formula, space group, system, theory, remark, surface energy γ [J m-2], measured
(1 1 0) HfTaNbC3 surface, No. 107, film thickness 4.5 Å, r2SCAN, -, 1.9, -
(10-10) NiAs-type chromium antimonide surface, -, film thickness 7.0 Å, r2SCAN, doubtful: it includes the strain energy of another functional's geometry, 0.9, -
(0 1 0) ordered NiGe0.5Si0.5 surface, No. 11, film thickness 3.4 Å, SevenNet-0 (machine-learned potential), -, 1.2, -
MnP-type PdSi, Pnma, "(100) surface, 11.1 Å film", PBE, -, 1.5, -
brookite (titanium dioxide), -, "(0 1 0) face, film thickness 4.6 Å", SevenNet-0 (machine-learned potential), -, 0.5, "TiO2 (brookite, Pbca): mean surface energy = 1 J/m² (calorimetry)"
(0 1 0) HfSnO4 surface, No. 11, film thickness 5.2 Å, PBE, doubtful: it includes the strain energy of another functional's geometry, 1.5, -
(0 0 1) ordered Sn0.5Ge0.5O2 surface, No. 113, film thickness 6.1 Å, MACE-MPA-0 (machine-learned potential), -, 0.9, -
(11-20) GeSi4C surface, No. 156, film thickness 3.6 Å, PBEsol, -, 0.7, -